Simulation summary

formula; symmetry; system; method; remark; result
exchange reaction WH3(O)Cl(g) + BH3(g) → WH4(O)(g) + BH2Cl(g); -; -; collision-limit rate theory on PBE0-D3(BJ)//ωB97X-D3(BJ); "not checked against measurements; no saddle was found, and the real rate may be far lower; the pair may be trapped as a complex"; "log10 rate constant (upper bound, cm3 molecule-1 s-1, 100 °C, high-P limit) -21.6; log10 rate constant (upper bound, cm3 molecule-1 s-1, 200 °C, high-P limit) -18.8; log10 rate constant (upper bound, cm3 molecule-1 s-1, 300 °C, high-P limit) -17.0; log10 rate constant (upper bound, cm3 molecule-1 s-1, 400 °C, high-P limit) -15.7"
WN; Pm-3m, No. 221; Sb dissolved, chemical potentials bounded by the elemental phases or spontaneous vacancy formation, competing compounds not considered; RPBE on r2SCAN geometries; not checked against measurements; "activation energy for interstitial diffusion at equilibrium under W-rich conditions, referenced to the most stable site 5.10 eV; activation energy for interstitial diffusion at equilibrium under N-rich conditions, referenced to the most stable site 5.58 eV"
Al2Cu; I4/mcm, No. 140; freestanding 1.12-nm-thick (101)-oriented thin film, 18 atomic planes, both surfaces ending in Al 0.34 Å above the adjacent Cu plane as cut, ordered Cl overlayer adsorbed on the upper surface at a coverage of 4.3 atoms nm⁻²; r2SCAN; -; "vertical distance of chlorine above the slab's uppermost atom 1.85 Å; shortest Cl(ads)–Al interatomic distance 2.18 Å; shortest Cl(ads)–Cu interatomic distance 2.50 Å"
amorphous InGaZnO_x (In/Ga/Zn molar ratio 2/1/3); -; "O atom (bonded to 2 In and 1 Ga; 3.80 Å from the defect) at interstitial H (charge -1; as a hydroxyl; nearest metals Zn at 2.4 Å, Ga at 2.5 Å, Ga at 2.5 Å, Ga at 2.6 Å and Zn at 3.3 Å)"; HSE06 on r2SCAN geometries; "such values missed their lab check; a learned potential made the glass; metals trap two of the electrons, and in HSE06 such forms are almost never as stable as charge +1; includes a lasting rearrangement of the glass"; oxygen-17 quadrupolar coupling C_Q 5.29 MHz
zinc-blende GaSb; F-43m, No. 216; Ir at the Ga position; HSE06; an unsure finite-size correction; emission bandwidth at room temperature for hole capture by a center of charge -1 0.20 eV
single Sn adatom at a square-microfacet (A-type) step on the Pd(111) surface; -; -; RPBE; "the same calculation in r2SCAN+rVV10 missed its lab check on metal adatoms; the slab's magnetism may be an artefact"; adsorption energy of the adatom attached to the step from the lower terrace, free-atom reference (negative = bound) -4.898 eV
Ge(100)-(2×1), with one H on each dimer atom; -; "Ti atom (in C6H18N3Ti; bonded to 3 N, and to Ge of the surface) of the adsorbed product of the step Ge-H* + Ti(NMe2)4 → Ge-Ti(NMe2)3* + HNMe2, coverage 0.78 per nm²"; PBEsol ΔSCF on r2SCAN+rVV10 geometries; "not checked against measurements; the product may have lower forms; less sure, as electrons probably drifted into a level that the hole pulls down; less sure for a transition metal in a compound"; core-level Ti 2p3/2 binding-energy shift (relative to Ti bonded to 4 N in gaseous Ti(NMe2)4) -0.40 eV
gas-phase protolysis Ir(CH2CHCHCH2)Cp + N2H4 → Ir(CH2CHCHCH2)(NH2NH) + CpH; -; -; ωB97X-D3(BJ); -; "entropy of the singlet transition state relative to the separated reactants at 298 K and 1 bar -181.9 J/(mol K); vibrational zero-point component of Δ‡H on the singlet PES referenced to the separated reactants -8.0 kJ mol⁻¹"
oxygen vacancy (V_O) close to the interface between amorphous HfO2 and amorphous Al2O3; -; a-Al2O3 side, 1.9 Å from interface 1, site with 3 Al nearest neighbors; HSE06; one site in one model; "M_tot (spin) for charge state +2 0.00 Bohr magnetons; shortest Al-Al distance across the vacancy in charge state +2 3.42 Å"
monoclinic Ga2O3; -; Zn–Li complex (Zn_{Ga}–Li_{i}), charge 0, on the Ga site with 6 O at 1.94 to 2.07 Å, atom: O with 2 Ga at 1.81 Å and 1 Zn at 1.91 Å, 1.9 Å from the defect; r2SCAN ΔSCF; such values missed their lab check; "O 1s XPS chemical shift vs. the equivalent site in the defect-free crystal -0.39 eV; ΔEB(O 1s) relative to the perfect-crystal O site average -0.27 eV; initial-state term of ΔEB(O 1s) (defective minus perfect crystal, same site) -0.47 eV; final-state term of the O 1s CLS (referenced to the equivalent site in the defect-free bulk) 0.08 eV"
amorphous InGaZnO_x (In/Ga/Zn molar ratio 3/1/1); -; In atom (bonded to 6 O at 2.09 to 2.34 Å), quenched structure 6, no defects; HSE06 on r2SCAN geometries; "such values missed their lab check, which had only other elements; a learned potential made the glass; the sign means little, as η is near 1"; indium-115 quadrupolar coupling C_Q 175 MHz
adsorbate-free Ru(0001); -; "band of the rock of CH3 bonded to N (the 2nd highest in wavenumber of 3 such; one mode per cell) at the reacting site after the step SiMe3* → SiMe2* + Me* (earlier: SiMe3(NMe2) dissociates at its bond to NMe2), slab model with a cell area of 1.0 nm²"; rev-vdW-DF2; "such values missed their lab check in r2SCAN+rVV10; the product may have lower forms"; harm. freq. 1082 1/cm
a-In-Ga-O (cation ratio In:Ga = 3:1); -; "O atom (bonded to 3 In and 1 Ga; 3.71 Å from the defect) at interstitial H (charge +1; as a hydroxyl; nearest metals In at 2.6 Å, Ga at 2.6 Å, Ga at 2.7 Å, In at 2.9 Å and In at 2.9 Å)"; HSE06 on r2SCAN geometries; "such values missed their lab check; a learned potential made the glass"; oxygen-17 quadrupolar coupling C_Q -2.88 MHz
3C-SiC; -; Ag at the Si position, 3C polytype, charge +1, spin 1, about C3v symmetry, nucleus: Si with 4 C at 1.88 to 1.89 Å, 1.88 Å from the atom with the most spin, mean of 3 alike; HSE06; -; "Voronoi atomic spin population ρ 0.003 electrons; local s-channel spin population (PAW-sphere projection) -0.002 electrons; p-orbital spin population in the atom's PAW sphere -0.005 electrons; d contribution to the site's PAW-sphere spin magnetisation 0.007 electrons"
zinc-blende Si0.5Ge0.5; -; B–P complex (B_{Ge}–P_{Si}), an ordered alloy, charge 0, C3v symmetry, local vibrational mode: the highest of 5, 2-fold degenerate; r2SCAN; -; "fractional contribution of the defect's boron atom to the kinetic energy of the mode 0.81; kinetic energy fraction of the mode localised on the largest contributor of the 3 Si neighbours at 2.12 Å from the defect B 0.06; 2nd largest fractional contribution to the mode kinetic energy among the 3 Si neighbours 2.12 Å away from the B of the defect 0.06; mode KE fraction on one Si at 2.12 Å from defect B (3rd highest of 3 values) 0.06"
amorphous InGaZnO_x (In/Ga/Zn molar ratio 1/3/6); -; "Ga atom (bonded to 4 O; 3.57 Å from the defect) at an O vacancy holding one H (charge +1; as H on metal; the missing O was bonded to 1 Ga and 3 Zn; nearest metals Zn at 1.8 Å, Zn at 1.8 Å, Zn at 2.7 Å, Zn at 2.9 Å and Ga at 2.9 Å)"; r2SCAN; "such values missed their lab check; a learned potential made the glass; includes a lasting rearrangement of the glass; the sign means little, as η is near 1"; "⁷¹Ga QCC (C_Q) 20.2 MHz; asymmetry parameter of the nuclear quadrupole interaction 0.95"
Ag at the coincidence interface of Ru(0001) with N-terminated TiN(111); -; one solute atom per 1.01 nm², matched at 16:13 surface cells, rotated by 13.9°, TiN strained by 0.3% and 0.3%; PBEsol; "the same calculation in r2SCAN missed its lab check; an idealized interface, with no sites tried inside the TiN"; Rice-Wang change in work of separation per solute atom, solute on the Ru fracture surface (negative if embrittling) -1.05 eV
a-In-Zn-O (cation ratio In:Zn = 1:5); -; "O atom (bonded to 4 Zn; 3.22 Å from the defect) at interstitial H (charge -1; as H on metal; nearest metals Zn at 1.6 Å, Zn at 1.7 Å, Zn at 2.9 Å, Zn at 3.2 Å and Zn at 3.2 Å)"; HSE06 on r2SCAN geometries; "such values missed their lab check; a learned potential made the glass; usually not the lowest form at this charge; includes a lasting rearrangement of the glass; the sign means little, as η is near 1"; oxygen-17 quadrupolar coupling C_Q -1.30 MHz
β-ZrF4(100); -; reaction Zr(dmae)2* + F* + Hdmae(g) → Zr(dmae)3* + HF(g) (dmae = 2-dimethylaminoethoxide) at a top Zr atom (originally bonded to 6 F), 1.54 nm² cell; ωB97M-V//r2SCAN+rVV10; "not checked against measurements; a state may be metastable"; reaction energy of ligand uptake 0.12 eV
amorphous InGaZnO_x (In/Ga/Zn molar ratio 1/1/2); -; "Zn atom (neighbours O at 1.86, 1.89 and 1.96 Å; nearest metal Ga at 2.94 Å; 2.38 Å from the defect) at an O vacancy (charge +2; the missing O was bonded to 1 In and 2 Zn; nearest metals Zn at 2.0 Å, Zn at 2.4 Å, In at 2.7 Å, Ga at 3.1 Å and Ga at 3.5 Å)"; LAK ΔSCF on r2SCAN geometries; "not checked against measurements; a learned potential made the glass; without the cell's charged background, about 0.2 eV higher per unit of positive charge"; XPS chemical shift ΔEb of the Zn 2p level relative to its mean in the defect-free film 0.95 eV
bare Ni(111) substrate; -; ordered monolayer of the amine C8H19N (R-NH2 → RNH2*, R = octyl), coverage 3.85 molecules nm⁻², 1 per surface cell; rev-vdW-DF2; -; "number of gauche torsions along the tails, Ng 0 per cell; average number of bonds formed with the substrate 1 per molecule; length of the bond between the molecule's nitrogen atom and the surface nickel atom 2.05 Å"
CO/Rh(100); -; periodic surface cell of 1.16 square nanometres; rev-vdW-DF2; "a forced packing, past saturation; lies above a mixture of thinner and denser layers in rev-vdW-DF2"; "Φ at 14.6 adsorbates per nm² 7.00 eV; Bader net charge per adsorbed species (mean) at 14.6/nm² -0.13 e"
GaInZnO4; R3m, No. 160; La at the In position, ordered crystal model, 1E20/cm3 uncharged defects, 300 K, relaxation-time approx.; r2SCAN + T-matrix and Boltzmann transport; "this method missed its lab check; the real, disordered material conducts heat much less well"; phonon mean free path at 50% cumulative thermal conductivity 190 nm
amorphous In-Ga oxide (In:Ga = 1:2); -; "O atom (bonded to 1 In and 2 Ga; 1.82 Å from the defect) at interstitial H (charge -1; as a hydroxyl; nearest metals Ga at 2.4 Å, Ga at 2.6 Å, In at 2.6 Å, Ga at 2.7 Å and In at 3.0 Å)"; LAK on r2SCAN geometries; "such values missed their lab check; a learned potential made the glass; metals trap two of the electrons, and in HSE06 such forms are almost never as stable as charge +1"; oxygen-17 quadrupolar coupling C_Q 3.09 MHz